Calculated properties

DFT (PBEsol) gives Sc2YN3 (space group I4/mmm, #139) (remark: without LO-TO splitting) an ω_max(Γ) of 588 cm^-1.

SCAN predicts that a zirconium-on-hafnium substitution (Zr(Hf)) in rocksalt hafnium(IV) carbide (1 out of 16) (remark: doubtful) has a near-Fermi-level density of states (DOS, window half-width ≈ 0.4 eV) of 0.125 states/eV per atom.

PBE+D3(BJ) gives a (100) film of BaHCl (about 9 Å thick) an EA of 1.24 eV.

DFT (PBEsol) gives MnCdSeTe (space group R3m, #160) (remark: not the ground state; doubtful: the gap is so narrow that the bands may be inverted) a mh* (harmonic average over directions) of 0.119 mₑ.

DFT (PBEsol) gives AlGa2InP2N2 (space group Pm, #6) an average distance between N and its 4 nearest neighbours of 2.034 angstrom and an average distance between P and its 4 nearest neighbours of 2.379 angstrom.

PBE+D3(BJ) predicts that a nitrogen-on-oxygen substitution (N(O)) (next to 4 Pb) in SnPbO2 (space group P4/nmm, #129) (doped with 12.5% nitrogen and biaxially strained by +1.6% in the (001) plane) has a computed largest spacing between adjacent energy levels near the Fermi level of 0.570 eV and a computed energy gap between occupied and unoccupied states of 0.000 eV.

PET-OMAD-S (machine-learned potential) predicts that ScY2Cs6As3Se3 (space group P-62m, #189) has a max. Γ phonon freq. (computed cell) of 265.0 cm^-1 and a formation energy referenced to the P-6m2 phases of Cs2YAsSe and Cs2ScAsSe of -1.255 meV/atom.

DFT (PBE) gives Si2CGe (space group P3m1, #156) a lattice parameter a of 3.462 angstrom and a c of 5.954 angstrom.